Q: What does r2SCAN+rVV10 give for ZnBi2F8 [C2/m, monoclinic]?
A: The volume is 14 Å³/atom.

Task: estimate the vdW-DF3-opt2 result for Hf2ZrTiN4 [P3m1].
Answer: volume 11 Å³/atom

Q: What does DFT (PBEsol) give for Na2LiInBr2Cl4 [P1, triclinic]?
A: The volume is 26 Å³/atom.

Task: estimate the PBEsol+D3 result for CsK2Cu3As2 [R-3m, rhombohedral].
Answer: volume 24 Å³/atom